Relaxed structures from a DFT study of these cases:
- an As vacancy with added 2 F near the interface of Al2O3 on Ga-terminated GaAs(001)
- an As vacancy near the interface of Al2O3 on Ga-terminated GaAs(001)

They can include metastable forms and reference structures, such as a clean host or a free molecule. Learned potentials proposed many of the starting structures, and made any amorphous part.

A periodic cell (Al56As47F2Ga56H2O95, net moment 1 μB), relaxed in r2SCAN:
258
Lattice="11.3358 0 0 0 11.3358 0 -0.0466 0.1965 31.2178" pbc="T T T"
Ga 8.663 8.695 0.161
Ga 2.575 8.817 0.238
Ga 8.162 2.743 0.26
O 1.716 4.073 0.265
Ga 5.795 5.495 0.317
Ga 0.131 11.248 0.309
Ga 5.271 0.471 0.503
Ga 2.861 2.901 0.995
As 9.817 4.288 1.373
As 1.263 7.146 1.468
As 7.066 7.257 1.473
As 4.105 10.05 1.703
As 9.898 10.053 1.732
As 1.338 1.321 1.91
As 6.973 1.458 1.877
As 4.374 4.44 1.949
Ga 8.465 5.734 2.904
Ga 11.225 2.96 2.974
Ga 2.7 5.84 3.027
Ga 11.302 8.53 3.041
Ga 5.616 8.597 2.985
Ga 8.459 0.036 3.189
Ga 5.707 2.965 3.324
Ga 2.789 11.34 3.291
As 1.339 4.339 4.429
As 9.859 7.116 4.428
As 4.177 7.219 4.445
As 9.859 1.555 4.49
As 7.011 9.941 4.509
As 4.212 1.502 4.599
As 7.146 4.428 4.556
As 1.331 9.914 4.573
Ga 11.271 0.094 5.895
Ga 2.748 2.943 5.919
Ga 11.285 5.741 5.878
Ga 5.605 5.799 5.879
Ga 8.453 8.521 5.891
Ga 5.643 0.064 5.951
Ga 8.489 2.942 5.953
Ga 2.803 8.568 5.954
As 1.355 1.494 7.333
As 7.057 1.506 7.33
As 9.903 4.341 7.347
As 4.206 4.361 7.298
As 1.372 7.143 7.323
As 7.027 7.155 7.35
As 4.218 9.993 7.349
As 9.858 9.989 7.287
Ga 2.799 0.078 8.739
Ga 8.471 0.071 8.723
Ga 5.615 2.925 8.716
Ga 2.806 5.76 8.739
Ga 11.3 8.599 8.71
Ga 11.283 2.911 8.757
Ga 8.451 5.717 8.754
Ga 5.633 8.592 8.77
As 4.217 1.503 10.137
As 1.39 4.329 10.124
As 9.88 7.172 10.113
As 9.866 1.478 10.166
As 7.043 4.284 10.178
As 4.204 7.184 10.176
As 1.391 9.994 10.153
As 7.066 10.019 10.155
Ga 2.772 2.899 11.53
Ga 11.313 5.764 11.504
Ga 8.479 8.574 11.542
Ga 0.005 0.105 11.555
Ga 5.64 0.092 11.559
Ga 8.413 2.82 11.628
Ga 5.656 5.777 11.555
Ga 2.798 8.593 11.63
As 4.185 4.328 12.888
As 9.912 4.31 12.881
As 9.964 9.969 12.921
As 1.37 1.549 13.013
As 1.355 7.118 13.01
As 7.035 7.234 12.966
As 4.242 10.063 12.986
As 7.002 1.4 13.139
Ga 8.495 5.744 14.192
Ga 2.867 0.172 14.382
Ga 5.506 2.969 14.386
Ga 11.296 3.024 14.416
Ga 2.787 5.651 14.372
Ga 0.039 8.645 14.428
Ga 8.647 11.324 14.422
Ga 5.739 8.79 14.513
As 7.017 4.448 15.581
As 4.194 7.163 15.618
As 9.887 7.071 15.725
F 8.398 10.059 15.718
As 9.909 1.55 15.792
As 1.624 9.973 15.774
As 4.007 1.747 15.931
As 1.356 4.362 15.954
F 5.995 10.306 16.549
Ga 8.145 2.817 16.894
Ga 0.187 0.159 16.955
Ga 5.71 5.939 17.001
Ga 5.482 0.502 17.318
Ga 0.158 6.044 17.294
Ga 2.873 8.273 17.29
Ga 8.487 7.749 17.502
Ga 2.3 2.728 17.583
O 6.874 1.725 17.886
O 6.712 7.418 17.851
O 1.105 7.641 17.864
H 5.045 5.068 18.103
O 1.236 1.256 18.169
O 11.052 10.462 18.412
O 8.553 3.681 18.45
O 4.174 8.422 18.646
O 4.484 11.227 18.766
O 11.16 5.093 18.861
O 9.706 7.942 18.877
Al 0.273 8.848 18.915
O 2.769 3.786 19.078
O 1.91 9.914 19.424
Al 7.399 2.405 19.517
Al 5.904 7.786 19.526
Al 0.948 11.423 19.586
Al 9.868 3.895 19.67
Al 3.619 9.659 19.83
Al 1.225 4.75 20.036
O 6.214 3.767 20.071
Al 5.111 0.57 20.214
Al 4.311 3.729 20.153
O 7.48 7.001 20.246
O 6.825 0.698 20.325
O 9.001 2.309 20.316
O 0.22 3.164 20.292
O 5.17 6.294 20.325
O 1.907 6.487 20.324
Al 9.038 7.692 20.547
O 6.062 9.342 20.492
Al 6.984 5.358 20.737
O 0.013 8.566 20.68
O 4.31 2.055 20.784
O 8.931 4.937 20.844
O 10.82 11.313 20.777
O 1.761 0.96 21.003
Al 3.553 6.61 21.029
O 8.767 9.362 21.101
O 3.712 8.405 21.191
Al 7.345 10.473 21.232
O 3.357 4.668 21.314
O 4.092 10.882 21.271
Al 9.67 1.16 21.362
Al 0.604 7.029 21.468
O 0.261 5.244 21.627
Al 10.415 9.811 21.607
Al 0.832 2.301 21.667
Al 3.263 1.125 21.904
O 9.902 7.118 22.078
O 8.527 0.246 22.234
Al 4.952 9.286 22.223
Al 9.91 5.254 22.373
O 6.717 5.253 22.505
O 10.716 1.893 22.609
O 2.151 2.776 22.792
O 3.55 6.508 22.948
O 6.43 10.34 22.853
O 5.995 7.891 23.038
Al 3.053 4.493 23.058
O 1.054 7.637 23.072
O 6.649 2.121 23.26
O 8.974 3.863 23.304
O 10.759 9.704 23.337
Al 5.391 6.202 23.361
O 3.961 0.847 23.508
Al 7.179 3.824 23.479
O 3.694 9.384 23.643
O 4.673 4.335 23.693
Al 7.626 0.357 23.764
Al 10.631 7.589 23.847
Al 2.66 7.878 23.807
Al 9.804 2.483 24.012
O 10.618 5.793 24.017
Al 7.091 8.884 24.08
O 1.476 0.707 24.256
Al 5.321 1.644 24.29
Al 0.366 10.688 24.488
Al 3.067 10.875 24.51
Al 1.532 2.585 24.613
O 2.047 4.44 24.56
O 8.225 10.191 24.558
O 8.771 7.809 24.683
O 8.742 1.398 24.843
O 11.148 3.087 24.956
O 5.304 6.289 25.114
O 1.733 9.73 25.086
O 6.402 0.504 25.218
O 6.843 4.229 25.154
Al 10.872 4.804 25.402
Al 5.04 4.451 25.476
O 2.328 7.188 25.494
Al 9.462 9.389 25.496
O 4.709 2.642 25.579
O 11.006 8.156 25.587
O 6.102 8.964 25.637
O 10.579 10.789 25.826
Al 2.248 5.461 26.023
O 3.972 11.388 25.982
O 9.401 5.133 26.34
Al 1.321 8.461 26.254
Al 7.78 1.159 26.423
O 2.026 2.304 26.375
Al 5.864 7.345 26.368
Al 5.641 10.53 26.391
Al 8.974 7.109 26.502
Al 3.7 1.729 26.632
Al 7.625 4.578 26.709
O 3.745 4.864 26.674
O 0.63 5.23 26.739
O 7.353 6.514 26.835
O 7.923 2.788 27.045
O 8.869 8.918 27.098
O 4.612 7.235 27.601
Al 10.531 11.09 27.555
O 6.68 11.497 27.619
O 9.073 0.692 27.81
Al 0.862 2.298 27.776
O 6.045 4.534 27.773
O 2.085 9.001 27.781
O 4.834 9.835 27.873
O 0.7 0.552 28.016
O 10.675 3.162 27.992
O 9.955 6.921 27.999
Al 10.405 5.177 28.099
O 4.346 1.678 28.247
Al 4.501 5.542 28.275
Al 9.017 2.65 28.431
Al 3.746 8.534 28.409
O 11.005 9.7 28.507
O 8.629 4.515 28.746
Al 9.653 8.55 28.764
Al 4.821 11.311 28.795
Al 1.416 10.348 28.92
O 1.856 2.834 29.128
O 3.044 5.375 29.157
Al 7.691 11.456 29.222
Al 6.949 4.853 29.275
O 3.013 11.286 29.307
Al 3.128 1.714 29.555
O 0.103 5.344 29.583
O 5.691 6.032 29.723
O 8.424 9.841 29.713
Al 1.711 4.569 29.808
O 8.287 1.847 29.882
O 3.537 8.47 30.091
O 6.012 11.448 30.096
H 10.781 0.953 30.39
O 9.785 7.725 30.469
O 1.167 10.126 30.703
O 6.894 4.21 30.909
O 3.941 1.967 31.072
Ga 10.857 6.261 31.136

A periodic cell (Al56As47F2Ga56H2O95, net moment 1 μB), relaxed in r2SCAN:
258
Lattice="11.3358 0 0 0 11.3358 0 -0.0466 0.1965 31.2178" pbc="T T T"
Ga 8.659 8.7 0.161
Ga 2.577 8.819 0.235
Ga 8.159 2.742 0.251
O 1.736 4.102 0.259
Ga 5.788 5.498 0.305
Ga 0.126 11.253 0.308
Ga 5.268 0.471 0.49
Ga 2.859 2.907 0.984
As 9.804 4.295 1.377
As 1.252 7.157 1.472
As 7.049 7.267 1.473
As 4.094 10.061 1.704
As 9.884 10.064 1.738
As 1.324 1.339 1.906
As 6.959 1.467 1.873
As 4.364 4.452 1.949
Ga 8.444 5.745 2.903
Ga 11.206 2.97 2.981
Ga 2.682 5.847 3.028
Ga 11.283 8.539 3.045
Ga 5.595 8.604 2.992
Ga 8.435 0.048 3.193
Ga 5.691 2.973 3.322
Ga 2.768 11.352 3.287
As 1.31 4.356 4.439
As 9.83 7.131 4.434
As 9.83 1.572 4.5
As 4.144 7.235 4.457
As 6.975 9.962 4.52
As 4.184 1.517 4.601
As 7.12 4.442 4.561
As 1.304 9.932 4.576
Ga 11.237 0.106 5.901
Ga 2.715 2.954 5.922
Ga 5.571 5.809 5.881
Ga 11.248 5.756 5.891
Ga 8.42 8.543 5.891
Ga 5.595 0.079 5.971
Ga 8.457 2.962 5.965
Ga 2.761 8.585 5.968
As 1.309 1.514 7.34
As 7.018 1.525 7.342
As 4.164 4.376 7.305
As 1.321 7.168 7.344
As 6.981 7.184 7.343
As 9.821 10.006 7.299
As 9.859 4.367 7.373
As 4.15 10.022 7.381
Ga 8.433 0.092 8.733
Ga 5.566 2.937 8.725
Ga 2.758 5.775 8.744
Ga 11.238 8.613 8.745
Ga 2.711 0.101 8.784
Ga 11.245 2.926 8.772
Ga 8.402 5.769 8.76
Ga 5.578 8.606 8.769
As 1.339 4.355 10.138
As 7.02 10.028 10.147
As 4.156 1.525 10.156
As 9.823 1.495 10.189
As 6.979 4.342 10.162
As 4.143 7.208 10.181
As 9.81 7.208 10.168
As 1.28 10.021 10.221
Ga 5.58 0.077 11.538
Ga 11.262 5.783 11.53
Ga 2.722 2.938 11.552
Ga 8.384 2.912 11.576
Ga 5.578 5.793 11.567
Ga 2.73 8.612 11.637
Ga 8.385 8.612 11.6
Ga 11.206 0.109 11.672
As 9.873 4.327 12.916
As 4.099 4.398 12.93
As 1.351 1.545 13.025
As 6.904 1.53 13.004
As 1.284 7.16 13.026
As 6.954 7.23 13.001
As 4.225 10.025 12.994
As 9.742 10.013 13.12
Ga 8.455 5.777 14.231
Ga 2.873 0.162 14.374
Ga 5.452 2.999 14.353
Ga 11.271 2.994 14.422
Ga 2.726 5.737 14.442
Ga 8.369 0.248 14.462
Ga 11.304 8.659 14.47
Ga 5.552 8.611 14.56
As 6.985 4.424 15.553
As 1.593 9.991 15.747
As 9.894 1.53 15.844
As 9.9 7.055 15.778
As 4.076 1.685 15.928
As 1.356 4.294 15.949
As 4 7.19 15.88
F 7.077 11.125 15.97
Ga 8.281 2.977 16.919
Ga 0.219 0.143 16.991
Ga 5.581 5.758 17.018
Ga 5.833 0.668 17.207
Ga 0.245 5.982 17.335
Ga 8.44 7.688 17.527
Ga 2.354 2.7 17.619
Ga 2.734 8.613 17.622
O 6.753 7.011 17.783
O 7.077 1.862 17.909
O 1.018 7.663 17.9
H 4.967 4.768 18.039
O 1.272 1.203 18.194
F 7.516 9.245 18.27
O 11.207 10.315 18.423
O 8.767 3.748 18.484
O 4.517 8.522 18.564
O 4.915 11.319 18.653
O -0.012 5.097 18.925
Al 11.215 8.616 18.881
O 2.844 3.827 19.002
O 9.654 7.692 18.984
Al 6.234 8.202 19.138
O 2.394 9.979 19.161
Al 7.58 2.506 19.56
Al 1.122 11.252 19.566
Al 10.015 4.034 19.749
Al 4.07 9.761 19.795
O 6.378 3.747 20.063
Al 5.288 0.782 20.155
Al 4.298 3.947 20.194
Al 1.393 4.744 20.175
O 7.004 0.809 20.347
O 1.985 6.589 20.312
O 7.203 7.07 20.265
O 0.32 3.198 20.394
O 9.117 2.486 20.473
O 4.921 5.701 20.499
O 6.092 9.494 20.451
O 0.129 8.641 20.645
Al 6.779 5.384 20.712
Al 8.892 7.439 20.651
O 10.871 11.284 20.724
O 4.373 2.192 20.765
O 9.016 5.267 20.796
O 1.852 0.869 21.002
Al 3.573 6.726 21.044
O 8.762 9.264 21.05
O 3.916 8.45 21.116
Al 7.434 10.505 21.195
O 4.273 11.018 21.168
Al 9.761 1.167 21.341
O 2.891 4.48 21.316
Al 0.683 7.107 21.439
O 0.265 5.365 21.619
Al 10.387 9.781 21.579
Al 0.918 2.215 21.681
Al 3.382 1.144 21.848
O 8.648 0.194 22.22
O 9.913 7.223 22.165
Al 5.08 9.292 22.233
Al 9.966 5.348 22.403
O 6.759 5.267 22.508
O 10.801 1.819 22.639
O 6.527 10.345 22.843
O 2.167 2.661 22.887
O 3.571 6.565 22.898
O 6.066 7.887 23.031
Al 2.954 4.418 23.058
O 1.103 7.675 23.064
O 6.701 2.118 23.23
O 9.043 3.879 23.245
Al 5.387 6.199 23.319
O 10.778 9.688 23.322
Al 7.246 3.822 23.435
O 4.022 0.815 23.471
O 4.621 4.36 23.6
O 3.763 9.399 23.592
Al 7.693 0.334 23.742
Al 10.692 7.632 23.842
Al 2.691 7.917 23.828
Al 9.85 2.479 23.977
O 10.658 5.827 24.051
Al 7.171 8.857 24.099
O 1.519 0.653 24.33
Al 5.371 1.622 24.254
Al 0.402 10.64 24.483
Al 3.109 10.874 24.476
Al 1.527 2.529 24.645
O 2.014 4.423 24.578
O 8.272 10.194 24.59
O 8.771 7.809 24.721
O 8.775 1.408 24.817
O 11.153 3.074 24.976
O 1.797 9.651 25.018
O 6.834 4.21 25.109
O 5.299 6.279 25.073
O 6.443 0.5 25.202
Al 5.018 4.442 25.383
Al 10.889 4.798 25.412
O 4.701 2.635 25.506
O 2.355 7.163 25.499
Al 9.495 9.377 25.528
O 11.037 8.172 25.59
O 6.124 8.953 25.623
O 10.632 10.767 25.839
Al 2.255 5.442 26.033
O 4.004 11.379 25.962
Al 1.355 8.445 26.248
O 9.398 5.119 26.337
Al 5.858 7.329 26.336
Al 7.809 1.153 26.401
O 2.044 2.297 26.397
Al 5.667 10.521 26.375
Al 8.962 7.091 26.51
Al 3.726 1.725 26.603
O 3.773 4.841 26.641
Al 7.607 4.561 26.674
O 0.636 5.224 26.76
O 7.339 6.492 26.815
O 7.939 2.784 27.029
O 8.879 8.909 27.118
O 4.617 7.223 27.581
Al 10.552 11.084 27.563
O 6.69 11.497 27.611
O 9.087 0.685 27.798
Al 0.875 2.293 27.79
O 6.069 4.512 27.782
O 2.103 9.01 27.77
O 4.854 9.824 27.862
O 0.714 0.55 28.036
O 10.688 3.154 28
O 9.948 6.908 28.003
Al 10.407 5.165 28.107
O 4.364 1.681 28.224
Al 4.523 5.522 28.247
Al 9.024 2.651 28.426
Al 3.764 8.527 28.401
O 11.019 9.694 28.522
O 8.653 4.501 28.773
Al 9.666 8.542 28.77
Al 4.845 11.311 28.769
Al 1.437 10.35 28.921
O 1.867 2.833 29.14
O 3.053 5.365 29.116
Al 7.7 11.455 29.214
Al 6.969 4.853 29.274
O 3.039 11.286 29.297
Al 3.15 1.715 29.538
O 0.111 5.348 29.587
O 5.701 6.032 29.711
O 8.429 9.844 29.717
Al 1.724 4.576 29.797
O 8.29 1.843 29.875
O 3.527 8.463 30.082
O 6.017 11.45 30.089
H 10.767 0.951 30.39
O 9.784 7.724 30.477
O 1.181 10.145 30.708
O 6.893 4.214 30.912
O 3.943 1.973 31.065
Ga 10.858 6.257 31.138

A periodic cell (Al56As47F2Ga56H2O95, charge -1), relaxed in r2SCAN:
258
Lattice="11.3358 0 0 0 11.3358 0 -0.0466 0.1965 31.2178" pbc="T T T"
Ga 8.653 8.698 0.159
Ga 2.571 8.823 0.231
Ga 8.155 2.743 0.265
O 1.723 4.088 0.252
Ga 5.784 5.503 0.326
Ga 0.12 11.254 0.309
Ga 5.261 0.471 0.486
Ga 2.852 2.902 0.983
As 9.803 4.295 1.379
As 1.25 7.158 1.471
As 7.05 7.266 1.482
As 4.09 10.058 1.701
As 9.878 10.062 1.734
As 1.32 1.334 1.907
As 6.95 1.461 1.874
As 4.354 4.444 1.953
Ga 8.442 5.738 2.916
Ga 11.202 2.964 2.988
Ga 2.677 5.843 3.037
Ga 11.276 8.534 3.049
Ga 5.59 8.602 2.998
Ga 8.427 0.041 3.197
Ga 5.681 2.964 3.331
Ga 2.762 11.345 3.293
As 1.304 4.35 4.441
As 9.827 7.125 4.438
As 9.823 1.563 4.499
As 4.141 7.229 4.457
As 6.97 9.955 4.521
As 4.176 1.507 4.606
As 7.113 4.433 4.565
As 1.297 9.924 4.579
Ga 11.226 0.097 5.911
Ga 2.708 2.946 5.933
Ga 11.243 5.747 5.901
Ga 5.565 5.801 5.893
Ga 8.413 8.535 5.903
Ga 5.586 0.065 5.98
Ga 8.449 2.948 5.974
Ga 2.755 8.573 5.976
As 1.301 1.503 7.342
As 7.012 1.506 7.342
As 4.156 4.367 7.31
As 1.318 7.154 7.347
As 6.974 7.178 7.349
As 9.814 9.995 7.306
As 9.854 4.353 7.371
As 4.143 10.007 7.385
Ga 5.558 2.918 8.73
Ga 2.698 0.081 8.793
Ga 8.416 0.07 8.752
Ga 11.236 2.913 8.785
Ga 2.755 5.767 8.764
Ga 8.398 5.756 8.765
Ga 5.567 8.595 8.793
Ga 11.239 8.601 8.757
As 1.333 4.34 10.147
As 6.967 4.328 10.147
As 4.147 1.501 10.151
As 9.812 1.479 10.191
As 4.131 7.198 10.199
As 9.812 7.191 10.164
As 1.282 9.999 10.231
As 7.006 10.014 10.17
Ga 11.263 5.776 11.549
Ga 2.711 2.902 11.557
Ga 8.371 2.911 11.568
Ga 5.59 5.788 11.578
Ga 8.358 8.552 11.613
Ga 5.532 11.38 11.573
Ga 11.194 0.079 11.674
Ga 2.755 8.627 11.694
As 9.863 4.315 12.917
As 4.088 4.369 12.911
As 1.333 1.511 13.029
As 6.891 1.538 12.983
As 6.913 7.219 13.019
As 1.276 7.153 13.05
As 4.281 9.957 13.072
As 9.74 9.971 13.105
Ga 8.442 5.786 14.212
Ga 2.864 0.103 14.359
Ga 8.382 0.243 14.398
Ga 5.435 2.997 14.367
Ga 11.25 2.97 14.419
Ga 2.709 5.684 14.441
Ga 11.262 8.618 14.524
Ga 5.915 8.831 14.845
As 6.992 4.42 15.565
As 4.115 7.111 15.738
As 9.89 1.499 15.828
As 9.771 7.082 15.839
As 1.602 9.936 15.776
As 4.028 1.678 15.913
As 1.287 4.304 15.945
F 7.093 11.312 15.904
Ga 8.242 2.919 16.906
Ga 0.22 0.121 16.99
Ga 5.787 0.605 17.146
Ga 5.627 5.776 17.053
Ga 0.113 5.981 17.325
Ga 2.797 8.274 17.42
Ga 2.312 2.728 17.59
Ga 8.31 7.935 17.567
O 6.961 1.869 17.914
O 1.008 7.618 17.877
O 6.672 7.104 17.957
F 7.859 9.627 17.95
H 5.042 4.709 18.078
O 1.233 1.249 18.191
O 11.143 10.373 18.445
O 8.718 3.714 18.476
O 4.272 8.352 18.641
O 4.883 11.166 18.553
O 11.276 5.057 18.924
Al 11.29 8.672 18.865
O 2.807 3.866 18.997
O 9.678 7.776 18.954
O 2.228 10.037 19.315
Al 7.545 2.442 19.534
Al 5.864 7.633 19.531
Al 1.081 11.331 19.585
Al 10.039 3.884 19.697
Al 3.863 9.672 19.774
Al 5.26 0.69 19.998
Al 4.414 3.992 20.045
O 6.405 3.784 20.12
Al 1.398 4.734 20.111
O 4.994 6.091 20.24
O 6.955 0.723 20.306
O 9.13 2.329 20.346
O 1.908 6.565 20.292
O 0.339 3.165 20.375
O 7.411 6.924 20.388
O 6.097 9.253 20.49
O 4.396 2.159 20.579
Al 8.977 7.64 20.604
O 0.097 8.62 20.656
Al 7.243 5.226 20.813
O 10.912 11.305 20.784
O 9.073 4.931 20.888
O 1.867 0.925 21.029
Al 3.505 6.664 21.025
O 8.802 9.335 21.101
O 4.3 10.968 21.097
O 3.803 8.426 21.172
Al 7.383 10.458 21.167
O 3.16 4.631 21.261
Al 9.752 1.138 21.37
Al 0.629 7.066 21.444
Al 10.453 9.806 21.592
Al 3.455 1.124 21.727
Al 0.918 2.236 21.711
O 0.36 5.278 21.687
O 9.957 7.131 22.084
O 8.594 0.222 22.224
Al 5.059 9.257 22.189
Al 10.034 5.256 22.416
O 6.789 5.223 22.538
O 10.78 1.845 22.649
O 6.5 10.32 22.828
O 2.142 2.814 22.857
O 3.559 6.535 22.912
Al 2.988 4.505 23.03
O 6.048 7.865 23.035
O 1.088 7.672 23.058
O 6.697 2.12 23.247
O 9.047 3.862 23.338
Al 5.407 6.18 23.319
O 10.776 9.702 23.337
O 4.009 0.855 23.395
Al 7.255 3.803 23.507
O 4.646 4.369 23.614
O 3.755 9.415 23.583
Al 7.669 0.343 23.738
Al 10.687 7.619 23.841
Al 2.693 7.922 23.791
Al 9.86 2.462 24.026
O 10.664 5.824 24.055
Al 7.142 8.873 24.072
Al 5.343 1.632 24.24
O 1.518 0.712 24.282
Al 3.098 10.907 24.422
Al 0.402 10.694 24.473
Al 1.558 2.605 24.621
O 2.051 4.48 24.587
O 8.252 10.196 24.577
O 8.796 7.814 24.685
O 8.767 1.396 24.842
O 11.174 3.09 24.992
O 1.785 9.711 25.012
O 5.3 6.284 25.077
O 6.422 0.508 25.193
O 6.823 4.21 25.158
Al 5.008 4.455 25.398
Al 10.895 4.809 25.426
O 4.679 2.647 25.497
O 2.367 7.205 25.488
Al 9.499 9.393 25.495
O 11.042 8.181 25.584
O 6.118 8.961 25.614
O 10.624 10.792 25.826
O 3.995 11.404 25.912
Al 2.267 5.485 26.039
Al 1.359 8.484 26.223
O 9.404 5.13 26.347
Al 5.858 7.34 26.332
Al 7.793 1.16 26.409
O 2.042 2.317 26.383
Al 5.65 10.533 26.352
Al 8.971 7.109 26.497
Al 3.712 1.731 26.591
Al 7.61 4.576 26.708
O 3.775 4.866 26.662
O 0.645 5.248 26.766
O 7.347 6.511 26.809
O 7.934 2.789 27.043
O 8.887 8.924 27.093
O 4.625 7.24 27.588
Al 10.544 11.095 27.553
O 6.68 11.501 27.602
O 9.077 0.688 27.804
Al 0.871 2.309 27.772
O 6.07 4.532 27.807
O 2.094 9.029 27.757
O 4.829 9.848 27.834
O 0.706 0.565 28.022
O 10.682 3.166 27.999
O 9.944 6.925 28
Al 10.406 5.184 28.108
O 4.358 1.685 28.208
Al 4.527 5.543 28.267
Al 9.022 2.658 28.435
Al 3.752 8.545 28.387
O 11.011 9.71 28.517
O 8.646 4.517 28.771
Al 9.659 8.557 28.763
Al 4.84 11.322 28.76
Al 1.428 10.363 28.916
O 1.868 2.848 29.121
O 3.057 5.385 29.137
Al 7.696 11.46 29.209
Al 6.967 4.867 29.297
O 3.03 11.3 29.286
Al 3.145 1.727 29.527
O 0.11 5.36 29.586
O 5.703 6.05 29.732
O 8.419 9.843 29.706
Al 1.722 4.585 29.796
O 8.284 1.849 29.878
O 3.519 8.485 30.067
O 6.011 11.453 30.079
H 10.763 0.951 30.388
O 9.78 7.73 30.47
O 1.176 10.15 30.701
O 6.89 4.218 30.926
O 3.94 1.977 31.053
Ga 10.855 6.265 31.142
